Calculations on interstitial H in amorphous In-W-Zn oxide (In:W:Zn = 3:1:2) (18 sampled sites that can trap electrons, Fermi level at the conduction band minimum) with HISS (remark: a learned potential made the glass; not checked against measurements; single trapped electrons weren't searched, and may be lower in hybrids) yield a percentage of sites whose stable charge state is -1 of 83 % and a percentage of sites whose stable charge state is +1 of 17 %.